Calculated properties

DFT (r2SCAN) predicts that Y2GaSn in P21/m has a ρ$_{calc}$ of 5.92 g/cm³, an energy above the lowest-energy combination of other phases of 8 meV per atom, a cohesive energy of 4.41 eV per atom and a total DOS at the Fermi energy of 0.65 per eV per atom.